According to r²SCAN+SOC, RuMnScGe2 (I-4m2, no. 119) has a near-Fermi-level density of states (DOS, window half-width ≈ 0.2 eV) of 0.359 states/eV per atom, a highest spin moment of any atom of 3.215 μ_B and a maximum on-site orbital magnetic moment (absolute value) of 0.023 μ_B.
At the DFT (PBEsol) level, Nb7V (P4/mmm, no. 123) shows a near-Fermi-level density of states (DOS, window half-width ≈ 0.2 eV) of 1.562 states/eV per atom.
According to DFT (r2SCAN), AlCu2AuMg4 (C2/m, no. 12) has a near-Fermi-level density of states (DOS, window half-width ≈ 0.2 eV) of 0.266 states/eV per atom.
According to hybrid DFT (HSE06), PdIrRu4Ge2 (P-4m2, no. 115) (using the Fe4IrPdGe2 cell parameters) (remark: doubtful: it relaxed to a cell whose proportions differ from the given one's by over 8%) has a near-Fermi-level density of states (DOS, window half-width ≈ 0.2 eV) of 0.447 states/eV per atom.
According to DFT (r2SCAN), Al4IrCaSi2 (P4/mmm, no. 123) (+1.2% [100]/[001] shear strain) has a near-Fermi-level density of states (DOS, window half-width ≈ 0.2 eV) of 0.184 states/eV per atom, a total energy per atom referenced to zero strain of 0.516 meV per atom and a tangential stress of 0.756 GPa.
At the r²SCAN+D4 level, lithium thioantimonate (I4/mmm, no. 139) (pressurized to 6 GPa) (remark: doubtful: the average over energy may be far from the value at the Fermi level itself, and can even change the other way) shows a near-Fermi-level density of states (DOS, window half-width ≈ 0.2 eV) of 0.419 states/eV per atom.
According to vdW-DF, MnP-type palladium monogermanide (Pnma, no. 62) (pressurized to 7.5 GPa) has a near-Fermi-level density of states (DOS, window half-width ≈ 0.2 eV) of 0.234 states/eV per atom.
According to WC+SOC, AuPt (Pm-3m, no. 221) has a near-Fermi-level density of states (DOS, window half-width ≈ 0.2 eV) of 0.714 states/eV per atom and an avg. Fermi velocity v_F of 4.341 10⁵ m/s.